Computed values

Crystal & Case & Method & Remark & Result \\
\hline
Rh adatom on free-standing 1L 1H-WS₂ with one V_W point defect & at the site where it adsorbs & r2SCAN+rVV10 & - & Rh Bader charge 0.40 e; Hirshfeld magnetic moment of Rh 0.62 Bohr magnetons; M_tot 1 Bohr magnetons; closest Rh–S distance 2.19 angstrom \\
single interstitial Rh atom in a-Ir₄₅Ta₅₅ & geometry-optimized from the largest cavities, site average & r²SCAN & a learned potential made the glass & net atomic charge of Rh from Bader analysis, saddle point of the easiest hop -0.93 e; Bader volume of Rh at the saddle point of the lowest-barrier hop 17.3 Å³; μ(Rh) at the saddle point, lowest-barrier hop 0.0 Bohr magnetons; NN distance of Rh (saddle point, lowest-barrier hop) 2.49 angstrom \\